- TeSe2O6 (space group P21/c, No. 14): PBEsol hole conductivity effective mass (directional harmonic mean) 0.473 mₑ, median ħω of optical transitions 5.233 eV